Simulation summary

crystal; space group; case; method; remark; result; experimental value
La3CuGeS7; P63; P substituting for S (site 2 of 3), 1 in 14; PBEsol; -; substitution energy E_sub 2.69 eV; -
Cr3V3Ge2(10-10); #155; thickness t = 7.5 Å; HSE06; -; work function 4.26 eV; -
AuLaS2; #12; -; PBEsol; -; minimum optical phonon frequency ω_min at the Γ point (imaginary modes negative) 50.66 cm^-1; -
Y3Te2S2(001); #12; thickness t = 7.2 Å; r²SCAN; -; surface energy per unit area 0.42 J m⁻²; -
TlBC4N4; #15; Ge(C) defect, on 1 of 16 sublattice sites; r²SCAN; -; "a 9.969 Å; lattice parameter b 14.39 Å; unit-cell parameter c 7.159 Å; average distance from the dopant site to its nearest neighbor 1.655 Å; relative change in volume per atom 2.790 %"; -
Ti5O9; #2; -; LDA; doubtful: it includes the strain energy of another functional's geometry; formation energy from the elements -3.57 eV per atom; formation enthalpy = -4319.5 kJ/mol (298 K)
AlGaTa4C2; #187; -; r²SCAN; -; "a 3.089 Å; unit-cell parameter c 13.77 Å"; -
Ce2O2S; P-3m1; (11-20) surface, 3.9 Å film; HSE06; -; ionisation energy 3.81 eV; -
CdO; Pmmn; neutral O vacancy (site 1 of 2), 24-atom cell, Cd-rich; AM05; doubtful: it includes the strain energy of another functional's geometry; formation energy E_f 0.47 eV; -
MgNi2SbO6; R3; -; r²SCAN; -; "DOS within ~0.4 eV of E_F 0.205 states/eV per atom; spin polarisation of the electronic states near the Fermi level 99.28 %; max. atomic spin moment m_s 1.418 Bohr magnetons"; -
CoZr2Si; #26; V(Zr)× defect (next to 4 Co and 3 Si), 32-atom simulation cell, with respect to the elemental phases; HSE06; doubtful: it includes the strain energy of another functional's geometry; formation energy E_f 4.31 eV; -
InAlSe3; -; neutral Se vacancy (next to 1 Al) in a sheet, 45-atom cell; PBEsol; doubtful; electron affinity 4.74 eV; -
LaSc2Al3; P4/mmm; (110) surface, 7.3 Å film; HSE12s+SOC; -; DOS within ~0.2 eV of E_F 0.772 states/eV per atom; -
rock-salt CaO; Fm-3m; -; TASK; -; "calculated largest eigenvalue gap in the neighborhood of the Fermi level 5.287 eV; calculated occupied-unoccupied gap 5.287 eV"; band gap = 7.0 eV
PdFeP; #129; Sb(P) defect, on 1 of 8 sublattice sites; HSE06; -; "spin polarisation of the electronic states near the Fermi level 7.83 %; M_tot per cell 16.36 Bohr magnetons; max. atomic spin moment m_s 2.697 Bohr magnetons"; -
Ni5Co3Ru2; #156; -; AM05; doubtful: it includes the strain energy of another functional's geometry; formation energy from the elements 0.11 eV per atom; -
ZnCo2Zr; #225; Mn(Co) defect, on 1 of 16 sublattice sites; optPBE-vdW; -; "DOS within ~0.4 eV of E_F 0.622 states/eV per atom; spin polarisation of the electronic states near the Fermi level -15.62 %; M_tot per cell 1.579 Bohr magnetons; max. atomic spin moment m_s 2.116 Bohr magnetons"; -
InMg5; #38; -; vdW-DF; -; DOS within ~0.4 eV of E_F 0.389 states/eV per atom; -
LaSeCl(100); #62; thickness t = 18.8 Å; HISS; -; calculated E_g 2.26 eV; -
MoHfSb4; #8; V(Sb)× defect (next to 1 Hf, 2 Mo and 3 Sb), calculated in a cell of 48 atoms; HSE06; -; calculated occupied-unoccupied gap 0.000 eV; -
open-framework Si (Si24); -; F(Si) defect (site 2 of 3), on 1 of 36 sublattice sites; HSE06; doubtful: it includes the strain energy of another functional's geometry; substitution energy E_sub -0.68 eV; -
In2Al4As3Sb3; P3m1; neutral In vacancy (next to 4 As), 48-atom cell; PBEsol; -; "average outward displacement of the defect's nearest neighbors -0.269 Å; maximum displacement of a host atom from its unrelaxed position 0.327 Å"; -
MgCu2GeSe4; I-42m; (100) surface, 5.7 Å film; HSE06; -; ionisation energy 6.17 eV; -
orthorhombic AlAgO2(100); -; thickness t = 5.3 Å; r2SCAN+D3(BJ)-ATM; -; ionisation energy 5.66 eV; -
InAl2BP4; Pm; Si substituting for P (site 4 of 4), 1 in 16; r2SCAN+rVV10; -; substitution energy E_sub 1.20 eV; -
Al2GaLa5; #140; V(Al)× defect, 32-atom simulation cell, with respect to the elemental phases; PET-OMat-S (machine-learned potential); -; formation energy E_f 1.29 eV; -
GaGe2Bi(110); #122; thickness t = 6.4 Å; HSEsol; doubtful; DOS within ~0.2 eV of E_F 0.218 states/eV per atom; -
BiGd6O12; #148; V(O)× defect (next to 1 Bi), 38-atom simulation cell, with respect to the elemental phases; SevenNet-l3i5 (machine-learned potential); -; formation energy E_f 1.08 eV; -
NbHfN2; #57; Hf(Nb)× defect, calculated in a cell of 32 atoms; N12; -; DOS within ~0.4 eV of E_F 0.324 states/eV per atom; -
Ni2SeS3; P-3m1; sheet, 1 layer; rVV10; -; electron affinity 5.30 eV; -
Nb8V2Mo; C2/m; -; MACE-MPA-0 (machine-learned potential); -; cell volume per atom 17.2 Å3/atom; -
K3Cl2I(11-20); #164; thickness t = 11.4 Å; PBEsol; -; electron affinity 1.61 eV; -